Calculated properties

| Crystal | Symmetry | System | Theory | Remark | Result |
|---|---|---|---|---|---|
| K5Ba2Sb3 | - | (100) film, about 9 Å thick (on the ordered crystal's own axes), with Na for the outermost K | DFT-PBEsol | - | mean NN distance 3.436 Å; geometric thickness (center to center of the outermost atoms) 6.087 Å; nearest-neighbour separation between a substitutional atom and the host film 3.345 Å |
| 2-MnP4 | P-1 | (001) surface, 9.8 Å film | DFT-PBE | doubtful | mean NN distance 2.175 Å; separation of the film's two opposite outermost atomic planes 9.134 Å; shortest interatomic distance d_min 2.094 Å |